Simulation summary

At the r2SCAN level, CsCaCl3 [P4/mbm] shows a cell length a of 7.647 Å, a c of 5.414 Å, a density of 2.930 g/cm³, an average nearest-neighbor distance of 2.913 Å and a mean interatomic distance between chlorine and its 2 nearest neighbouring atoms of 2.707 Å. Measurements on CsCaCl3 (Pm-3m) find a density of 2.9 g/cm³.
At the r2SCAN level, TaNbGe [Fmmm, #69] (-2% uniaxial deformation along [001]) shows a cell length a of 5.330 Å, a lattice parameter b of 8.772 Å, a c of 8.598 Å, a density of 11.45 g/cm³, an average nearest-neighbor distance of 2.661 Å and a minimum first-shell coordination distance d_min of Ta of 2.677 Å.
According to r2SCAN, Ti4RhPd [P4/mmm] (-2% biaxial strain in the (001) plane) has a cell length a of 3.002 Å, a c of 10.28 Å, a density of 7.185 g/cm³, an average nearest-neighbor distance of 2.704 Å, a minimum first-shell coordination distance d_min of Pd of 2.740 Å and a longest Pd bond length in the first coordination shell of 3.521 Å.
At the r2SCAN+D3(BJ) level, 3R-niobium disulfide [R3m, #160] (biaxially strained by -1% in the (0001) plane) shows a cell length a of 3.299 Å, a c of 18.23 Å, a density of 4.553 g/cm³, an average nearest-neighbor distance of 2.463 Å, a minimum first-shell coordination distance d_min of Nb of 2.462 Å and a longest Nb bond length in the first coordination shell of 2.466 Å. Experiment gives unstrained NbS2 (rhombohedral, R3m) a = 3.33, c = 17.891 Å and a density of 4.4 g/cm³ (298 K).
According to r2SCAN, MgZnSeS [P1, #1] (biaxially strained by -2.4% in the (001) plane) has a cell length a of 3.755 Å, a lattice parameter b of 6.083 Å, a c of 7.845 Å, a density of 3.851 g/cm³, an average nearest-neighbor distance of 2.385 Å and a minimum first-shell coordination distance d_min of S of 2.311 Å.
According to r2SCAN, CoNi₂Ag [R3̄m, #166] has a cell length a of 2.596 Å, a c of 25.42 Å, a density of 9.544 g/cm³ and an average nearest-neighbor distance of 2.484 Å.
At the r2SCAN level, half-Heusler TaPtGa shows a cell length a of 6.020 Å, a density of 13.57 g/cm³, an average nearest-neighbor distance of 2.607 Å, a minimum first-shell coordination distance d_min of Pt of 2.607 Å and a longest Pt bond length in the first coordination shell of 2.607 Å.
At the r2SCAN+D3(BJ) level, Ga8TeSe7 [P3m1] (+1.5% uniaxial strain along [11-20]) shows a cell length a of 3.801 Å, a c of 32.30 Å, a density of 5.040 g/cm³, an average nearest-neighbor distance of 2.456 Å, a minimum first-shell coordination distance d_min of Te of 2.591 Å and a longest Te bond length in the first coordination shell of 2.596 Å.
According to r2SCAN+D3(BJ), Pt₂Se₃Te [P3m1, #156] has a cell length a of 3.820 Å, a c of 10.29 Å, a density of 9.637 g/cm³, an average nearest-neighbor distance of 2.559 Å, a minimum first-shell coordination distance d_min of Se of 2.534 Å and a longest Se bond length in the first coordination shell of 2.560 Å.
At the r2SCAN level, Sn3Ge3Si2 [P3m1] shows a cell length a of 4.203 Å, a c of 13.84 Å, a density of 4.944 g/cm³ and an average nearest-neighbor distance of 2.537 Å.
At the r2SCAN level, NiCuIn₄ [P4/mmm, #123] shows a cell length a of 4.390 Å, a c of 6.249 Å, a density of 8.020 g/cm³, an average nearest-neighbor distance of 2.678 Å, a minimum first-shell coordination distance d_min of Cu of 2.718 Å and a longest Cu bond length in the first coordination shell of 2.718 Å.
According to HSE06, Pt2SSe [P-4m2] (-1% uniaxial strain along [110]) has a cell length a of 3.588 Å, a c of 6.221 Å, a density of 10.39 g/cm³, an average nearest-neighbor distance of 2.355 Å, a minimum first-shell coordination distance d_min of S of 2.335 Å and a longest S bond length in the first coordination shell of 2.335 Å.
At the r2SCAN level, ScZrCo2 [Cmmm] shows a cell length a of 4.495 Å, a lattice parameter b of 4.494 Å, a density of 6.554 g/cm³, an average nearest-neighbor distance of 2.743 Å and a mean interatomic distance between zirconium and its 8 nearest neighbouring atoms of 2.731 Å.
According to r2SCAN, RbKBr2F2 [Cmcm] has a cell length a of 5.585 Å, a lattice parameter b of 19.51 Å, a c of 5.588 Å, a density of 3.516 g/cm³, an average nearest-neighbor distance of 2.513 Å and a minimum first-shell coordination distance d_min of F of 2.459 Å.
According to r2SCAN, SrCuGe [P6₃/mmc, #194] has a cell length a of 4.165 Å, a c of 9.340 Å, a density of 5.296 g/cm³, an average nearest-neighbor distance of 2.721 Å, a minimum first-shell coordination distance d_min of Ge of 2.405 Å and a longest Ge bond length in the first coordination shell of 2.405 Å.
According to HSE06, LiSc₂NbO₆ [R3, #146] has a cell length a of 5.272 Å, a c of 14.41 Å, a density of 4.105 g/cm³, an average nearest-neighbor distance of 1.976 Å, a minimum first-shell coordination distance d_min of O of 1.902 Å and a longest O bond length in the first coordination shell of 2.203 Å.
At the r2SCAN level, YScV2O8 [I-4] (+0.75% biaxial strain in the (001) plane) shows a cell length a of 4.979 Å, a c of 10.84 Å, a density of 4.497 g/cm³, an average nearest-neighbor distance of 1.822 Å, a minimum first-shell coordination distance d_min of Sc of 2.253 Å and a longest Sc bond length in the first coordination shell of 2.280 Å.
According to r2SCAN, Nb₅V [C2/m, #12] has a cell length a of 10.27 Å, a lattice parameter b of 3.261 Å, a c of 6.504 Å, a density of 8.261 g/cm³, an average nearest-neighbor distance of 2.783 Å and an interaxial angle β in the conventional cell of 108.0 °.
According to r2SCAN, L11 PdAg [R-3m] has a cell length a of 2.825 Å, a c of 13.84 Å, a density of 11.16 g/cm³, an average nearest-neighbor distance of 2.825 Å and a shortest interatomic distance involving Pd of 2.825 Å.
At the r2SCAN level, MgZn₅O₆ [P3̄m1, #164] (external pressure of 12 GPa) shows a cell length a of 2.955 Å, a c of 14.46 Å, a density of 6.788 g/cm³, an average nearest-neighbor distance of 2.085 Å, a minimum first-shell coordination distance d_min of Zn of 2.093 Å and a longest Zn bond length in the first coordination shell of 2.101 Å.
According to r2SCAN, Pb₃MgSnTe₅ [R3m, #160] has a cell length a of 4.512 Å, a c of 55.60 Å, a density of 7.130 g/cm³ and an average nearest-neighbor distance of 3.165 Å.
At the r2SCAN level, RhPtO₂ [R3̄m, #166] shows a cell length a of 3.001 Å, a density of 11.54 g/cm³, an average nearest-neighbor distance of 2.003 Å and a mean interatomic distance between platinum and its 2 nearest neighbouring atoms of 1.995 Å.
According to PBEsol, NaTbO₂ [I4₁/amd, #141] has a cell length a of 4.609 Å, a c of 10.27 Å, a density of 6.513 g/cm³ and an average nearest-neighbor distance of 2.292 Å. Experimentally, it has a = 4.631, c = 10.374 Å (α-LiFeO2 type).
At the r2SCAN level, La₂ZnPtO₆ [R3̄, #148] shows a cell length a of 5.708 Å, a c of 13.31 Å, a density of 8.414 g/cm³ and an average nearest-neighbor distance of 2.097 Å.